Crystal, Symmetry, Functional, Calculated bandgap [eV]
CsZnGaF₆, Imma, r2SCAN0, 7.8